Simulation summary

According to hybrid DFT (HSE06), Al0.67Sc0.33N (wurtzite), Ca content 8.33% and Ti content 8.33% of cation sites (zero pressure, one Al24Sc16Ti4Ca4N48 SQS) has a longitudinal acoustic velocity along c (open circuit) of 8.09 km s⁻¹.
According to DFT (r2SCAN), wurtzite Al0.67Sc0.33N with Hf on 8.33% of the cation sites and C on 8.33% of the anion sites (stress-free, one quasi-random Al28Sc16Hf4C4N44 cell) has a longitudinal acoustic velocity along c (open circuit) of 7.69 km s⁻¹.
According to hybrid DFT (HSE06), wurtzite Zn0.67Mg0.33O with 4.17% Be on the cation sublattice (zero pressure, one Zn30Mg16Be2O48 SQS) (remark: not checked against measurements) has a longitudinal acoustic velocity along c (open circuit) of 6.96 km s⁻¹.
According to hybrid DFT (HSE06), ZnO (wurtzite), Na content 16.7% and B content 16.7% of cation sites (zero pressure, one Zn32Na8B8O48 SQS) (remark: not checked against measurements) has a longitudinal acoustic velocity along c (open circuit) of 5.50 km s⁻¹.